Computed values

- PtBr2I2 (P-1), neutral I-on-Br antisite (site 1 of 2), 30-atom cell: r2SCAN+D3(BJ) average outward displacement of the defect's nearest neighbors 0.032 Å, maximum atomic displacement in the host lattice 0.081 Å
- Be₂Ru (#194), neutral ruthenium on the beryllium site (site 1 of 2), 36-atom cell: DFT-r2SCAN average outward displacement of the defect's nearest neighbors 0.066 Å, maximum atomic displacement in the host lattice 0.066 Å
- ZrTaS₂Te₂ (#156), neutral tantalum on the zirconium site, 24-atom cell: r2SCAN+D3(BJ) average outward displacement of the defect's nearest neighbors -0.106 Å, maximum atomic displacement in the host lattice 0.109 Å
- Nb3Mo4 (R3m), neutral Nb vacancy (site 2 of 3), 28-atom cell: DFT-r2SCAN average outward displacement of the defect's nearest neighbors -0.033 Å, maximum atomic displacement in the host lattice 0.111 Å
- YSc₂N₃ (#11), neutral nitrogen-site vacancy (next to 5 Sc and 1 Y), 24-atom cell: DFT-r2SCAN average outward displacement of the defect's nearest neighbors 0.076 Å, maximum atomic displacement in the host lattice 0.092 Å
- LaPd₆Bi (#123), neutral lanthanum-site vacancy, 32-atom cell: DFT-r2SCAN average outward displacement of the defect's nearest neighbors -0.087 Å, maximum atomic displacement in the host lattice 0.121 Å
- Ti2WCu (P4/mmm), neutral Cu vacancy, 32-atom cell: DFT-r2SCAN (remark: doubtful: a label or description may not fit the structure that was computed) average outward displacement of the defect's nearest neighbors -0.003 Å
- BaSrSiO4 (P21/m), neutral O vacancy (site 2 of 3), 56-atom cell: DFT-HSE06 average outward displacement of the defect's nearest neighbors -0.096 Å, maximum atomic displacement in the host lattice 0.096 Å
- K₂SnZrSe₄ (#10), neutral selenium-site vacancy (next to 3 K, 1 Sn and 2 Zr), 32-atom cell: DFT-r2SCAN average outward displacement of the defect's nearest neighbors 0.021 Å, maximum atomic displacement in the host lattice 0.628 Å
- ordered Hf₀.₈Ti₀.₂Se₂ (#164), neutral selenium-site vacancy (site 5 of 5), 45-atom cell: r2SCAN+D3(BJ) average outward displacement of the defect's nearest neighbors 0.302 Å, maximum atomic displacement in the host lattice 0.329 Å
- Cd₅Hg₂S₆Se (#44), neutral cadmium-site vacancy (site 3 of 5), 28-atom cell: DFT-r2SCAN average outward displacement of the defect's nearest neighbors 0.036 Å, maximum atomic displacement in the host lattice 0.069 Å
- RhZn₂Ga (#123), neutral rhodium on the zinc site, 32-atom cell: DFT-r2SCAN average outward displacement of the defect's nearest neighbors 0.000 Å, maximum atomic displacement in the host lattice 0.229 Å
- Si2GeSn (Pmm2), neutral Si vacancy (next to 2 Ge and 2 Si), under +1.5% of biaxial strain in the (001) plane ({001} on the underlying tetragonal axes), 32-atom cell: DFT-PBEsol average outward displacement of the defect's nearest neighbors -0.345 Å, maximum atomic displacement in the host lattice 0.511 Å
- La₂PbCl₂ (#164), neutral chlorine-site vacancy, 30-atom cell: r2SCAN+D3(BJ) average outward displacement of the defect's nearest neighbors -0.063 Å, maximum atomic displacement in the host lattice 0.160 Å
- NaTlS₃ (#8), neutral sodium on the thallium site, 30-atom cell: DFT-r2SCAN average outward displacement of the defect's nearest neighbors -0.098 Å, maximum atomic displacement in the host lattice 0.291 Å
- Bi₅S₇ (#12), neutral sulfur-site vacancy (site 2 of 4), 36-atom cell: DFT-r2SCAN average outward displacement of the defect's nearest neighbors -0.580 Å, maximum atomic displacement in the host lattice 1.865 Å
- TaPd₅Al (#123), neutral aluminum-site vacancy, 28-atom cell: DFT-r2SCAN average outward displacement of the defect's nearest neighbors -0.033 Å, maximum atomic displacement in the host lattice 0.038 Å
- FeVP2O8F2 (P-1), neutral F vacancy, 28-atom cell: DFT-r2SCAN average outward displacement of the defect's nearest neighbors 0.260 Å, maximum atomic displacement in the host lattice 0.275 Å
- LaRhNiGa₂ (#129), neutral rhodium on the nickel site, 30-atom cell: DFT-r2SCAN average outward displacement of the defect's nearest neighbors 0.098 Å, maximum atomic displacement in the host lattice 0.130 Å
- Y₂ZnAl (#225), neutral yttrium-site vacancy, 32-atom cell: DFT-r2SCAN average outward displacement of the defect's nearest neighbors -0.067 Å, maximum atomic displacement in the host lattice 0.097 Å
- BaTiAs2O8 (C2/m), neutral O vacancy (site 2 of 3), 36-atom cell: DFT-r2SCAN average outward displacement of the defect's nearest neighbors -0.204 Å, maximum atomic displacement in the host lattice 0.360 Å
- BaRuRhP2 (I-4m2), neutral P vacancy, 25-atom cell: DFT-r2SCAN average outward displacement of the defect's nearest neighbors 0.035 Å, maximum atomic displacement in the host lattice 0.074 Å
- cubic Zr₃N₄, neutral nitrogen-site vacancy, 28-atom cell: DFT-r2SCAN average outward displacement of the defect's nearest neighbors 0.005 Å, maximum atomic displacement in the host lattice 0.123 Å
- Nb₄InSiC₂ (#187), neutral silicon on the indium site, 32-atom cell: DFT-r2SCAN average outward displacement of the defect's nearest neighbors -0.040 Å, maximum atomic displacement in the host lattice 0.082 Å